First-principles data

According to HSE06, Mg$_{3}$Ni$_{4}$Sr$_{2}$Zn$_{3}$ (space group Cmmm) (remark: doubtful: the cell and its end members may not have kept one structure) has an energy of mixing from SrNi2Zn3 and SrNi2Mg3 in the P6/mmm structure of 9.331 meV/atom.